Computed values

CuY3GeS7 [P63] was studied in r2SCAN (remark: signs depend on the cell's orientation), where its piezoelectric tensor component e14 equals 0.07 C/m2, its piezoelectric tensor component e15 equals 0.25 C/m2, its piezoelectric tensor component e31 equals 0.32 C/m2 and its piezoelectric tensor component e33 equals -1.78 C/m2.